Simulation summary

1. K₃O₉Te₂Y (P6₃/mmc, no. 194): DFT (r2SCAN) field gradient Vzz (Y) 1.18 ×10²¹ V/m², field gradient's asymmetry (Y) 0.00, field gradient Vzz (Te) 2.30 ×10²¹ V/m², field gradient's asymmetry (Te) 0.00
2. CoCuGa₂ (P4/mmm, no. 123): DFT (r2SCAN) field gradient Vzz (Co) -1.03 ×10²¹ V/m², field gradient's asymmetry (Co) 0.00, quadrupole coupling size (Co) 10.5 MHz, highest NQR line (Co) 2.24 MHz, field gradient Vzz (Cu) -2.33 ×10²¹ V/m², field gradient's asymmetry (Cu) 0.00
3. BDyRh₃ (Pm3̄m, no. 221): DFT (r2SCAN) field gradient Vzz (Dy) 0.00 ×10²¹ V/m², field gradient Vzz (Rh) -3.89 ×10²¹ V/m², field gradient's asymmetry (Rh) 0.00, field gradient Vzz (B) 0.00 ×10²¹ V/m²
4. MgZnO2 (P3m1): DFT (r2SCAN) field gradient Vzz (Mg) 0.71 ×10²¹ V/m², field gradient's asymmetry (Mg) 0.00, quadrupole coupling size (Mg) 3.41 MHz, highest NQR line (Mg) 1.02 MHz, field gradient Vzz (Zn) 0.182 ×10²¹ V/m², field gradient's asymmetry (Zn) 0.00
5. double perovskite CoO₆Sr₂Te: r2SCAN+U field gradient Vzz (Sr) -3.96 ×10²¹ V/m², field gradient's asymmetry (Sr) 0.53, quadrupole coupling size (Sr) 29.2 MHz, highest NQR line (Sr) 4.76 MHz, field gradient Vzz (Co) 8.71 ×10²¹ V/m², field gradient's asymmetry (Co) 0.10
6. KYP2O7 (Cmcm): DFT (r2SCAN) field gradient Vzz (K) 1.14 ×10²¹ V/m², field gradient's asymmetry (K) 0.33, quadrupole coupling size (K) 1.66 MHz, highest NQR line (K) 0.848 MHz, field gradient Vzz (Y) 3.28 ×10²¹ V/m², field gradient's asymmetry (Y) 0.66
7. CaCsI₆Sb (P312, no. 149): r2SCAN+rVV10 field gradient Vzz (Cs) -2.11 ×10²¹ V/m², field gradient's asymmetry (Cs) 0.00, quadrupole coupling size (Cs) 0.175 MHz, highest NQR line (Cs) 0.038 MHz, field gradient Vzz (Ca) 0.017 ×10²¹ V/m², field gradient's asymmetry (Ca) 0.00
8. CaCuF5 (P21/c): DFT (r2SCAN) field gradient Vzz (Ca) 1.98 ×10²¹ V/m², field gradient's asymmetry (Ca) 0.56, quadrupole coupling size (Ca) 1.96 MHz, highest NQR line (Ca) 0.406 MHz, field gradient Vzz (Cu) 7.00 ×10²¹ V/m², field gradient's asymmetry (Cu) 0.08
9. AlInMnS₄ (Imma, no. 74): DFT (r2SCAN) field gradient Vzz (Mn) 1.88 ×10²¹ V/m², field gradient's asymmetry (Mn) 0.11, quadrupole coupling size (Mn) 15.0 MHz, highest NQR line (Mn) 4.49 MHz, field gradient Vzz (In) -2.03 ×10²¹ V/m², field gradient's asymmetry (In) 0.87
10. Pt₄RhTa (C2/m, no. 12): DFT (r2SCAN) field gradient Vzz (Ta) 8.02 ×10²¹ V/m², field gradient's asymmetry (Ta) 0.56, quadrupole coupling size (Ta) 615 MHz, highest NQR line (Ta) 128 MHz, field gradient Vzz (Rh) 2.80 ×10²¹ V/m², field gradient's asymmetry (Rh) 0.39
11. AcO₆RbSe₂ (Cc, no. 9): DFT (r2SCAN) field gradient Vzz (Rb) -4.77 ×10²¹ V/m², field gradient's asymmetry (Rb) 0.75, quadrupole coupling size (Rb) 15.4 MHz, highest NQR line (Rb) 8.39 MHz, field gradient Vzz (Ac) 18.7 ×10²¹ V/m², field gradient's asymmetry (Ac) 0.60
12. BaPuO2 (R-3m): r2SCAN+U field gradient Vzz (Ba) -11.8 ×10²¹ V/m², field gradient's asymmetry (Ba) 0.03, quadrupole coupling size (Ba) 67.5 MHz, highest NQR line (Ba) 33.8 MHz, field gradient Vzz (O) 0.27 ×10²¹ V/m², field gradient's asymmetry (O) 0.87
13. YZnAsO (P4/nmm): DFT (r2SCAN) field gradient Vzz (Y) 8.59 ×10²¹ V/m², field gradient's asymmetry (Y) 0.00, field gradient Vzz (Zn) -0.84 ×10²¹ V/m², field gradient's asymmetry (Zn) 0.00, quadrupole coupling size (Zn) 2.48 MHz, highest NQR line (Zn) 0.744 MHz
14. Ni₈Rh₆Ta (P1̄, no. 2): DFT (r2SCAN) field gradient Vzz (Ta) 6.40 ×10²¹ V/m², field gradient's asymmetry (Ta) 0.30, quadrupole coupling size (Ta) 491 MHz, highest NQR line (Ta) 104 MHz
15. Al₂AsS₄ (P4/nnc, no. 126): DFT (r2SCAN) field gradient Vzz (As) -22.7 ×10²¹ V/m², field gradient's asymmetry (As) 0.00, quadrupole coupling size (As) 171 MHz, highest NQR line (As) 85.3 MHz, field gradient Vzz (S) -5.25 ×10²¹ V/m², field gradient's asymmetry (S) 0.85
16. Ba₃In₂MoO₉ (P3̄m1, no. 164): DFT (r2SCAN) field gradient Vzz (In) 1.87 ×10²¹ V/m², field gradient's asymmetry (In) 0.00, quadrupole coupling size (In) 34.8 MHz, highest NQR line (In) 5.80 MHz, field gradient Vzz (Mo) 2.06 ×10²¹ V/m², field gradient's asymmetry (Mo) 0.00
17. Cs₃I₉Nb₂ (P6₃/mmc, no. 194): r2SCAN+rVV10 field gradient Vzz (Nb) -9.70 ×10²¹ V/m², field gradient's asymmetry (Nb) 0.02, quadrupole coupling size (Nb) 75.0 MHz, highest NQR line (Nb) 12.5 MHz
18. AgMoO₆Sb (P3̄1c, no. 163): DFT (r2SCAN) field gradient Vzz (Ag) 2.18 ×10²¹ V/m², field gradient's asymmetry (Ag) 0.00, field gradient Vzz (Mo) 3.89 ×10²¹ V/m², field gradient's asymmetry (Mo) 0.00, quadrupole coupling size (Mo) 2.07 MHz, highest NQR line (Mo) 0.620 MHz
19. Zn4Te3Se (P-43m): r2SCAN+rVV10 field gradient Vzz (Se) 0.00 ×10²¹ V/m²
20. FeMn₂ (I4/mmm, no. 139): DFT (r2SCAN) field gradient Vzz (Mn) -0.88 ×10²¹ V/m², field gradient's asymmetry (Mn) 0.01, quadrupole coupling size (Mn) 6.99 MHz, highest NQR line (Mn) 2.10 MHz, field gradient Vzz (Fe) 2.01 ×10²¹ V/m², field gradient's asymmetry (Fe) 0.02
21. LiPbNpO5 (C2/c): DFT (r2SCAN) field gradient Vzz (Li) -0.061 ×10²¹ V/m², field gradient's asymmetry (Li) 0.90, quadrupole coupling size (Li) 0.059 MHz, highest NQR line (Li) 0.033 MHz, field gradient Vzz (Pb) 33.2 ×10²¹ V/m², field gradient's asymmetry (Pb) 0.65
22. I₈In₃K₃Pb (R3̄m, no. 166): r2SCAN+rVV10 field gradient Vzz (K) 0.42 ×10²¹ V/m², field gradient's asymmetry (K) 0.78, quadrupole coupling size (K) 0.619 MHz, highest NQR line (K) 0.339 MHz, field gradient Vzz (Pb) -0.077 ×10²¹ V/m², field gradient's asymmetry (Pb) 0.00
23. HfInMnS₃ (Cmcm, no. 63): DFT (r2SCAN) field gradient Vzz (Mn) -5.08 ×10²¹ V/m², field gradient's asymmetry (Mn) 0.25, quadrupole coupling size (Mn) 40.5 MHz, highest NQR line (Mn) 12.0 MHz, field gradient Vzz (In) -7.95 ×10²¹ V/m², field gradient's asymmetry (In) 0.66
24. As₄Si₃ (P4̄3m, no. 215): DFT (r2SCAN) field gradient Vzz (Si) -0.20 ×10²¹ V/m², field gradient's asymmetry (Si) 0.00, field gradient Vzz (As) -11.0 ×10²¹ V/m², field gradient's asymmetry (As) 0.00, quadrupole coupling size (As) 82.7 MHz, highest NQR line (As) 41.3 MHz